{"formula": "Nb2PdSe6", "sg": "C2/m, monoclinic", "case": "under biaxial strain of -0.75% in the (100) plane", "xc": "r²SCAN+D3(BJ)", "mean density of states in a window of roughly ±0.2 eV centred on E_F [states/eV per atom]": 0.508, "energy difference ΔE with respect to the unstrained lattice [meV per atom]": 0.666, "average in-plane stress (σ_xx + σ_yy)/2 (tensile > 0) [GPa]": -0.581}